First-principles data

[r²SCAN] BiSbS3 (space group #11): volumetric mass density = 5.26 g/cc, E_hull (compound itself excluded from the hull) = 52 meV atom⁻¹, cohesive energy = 3.05 eV per atom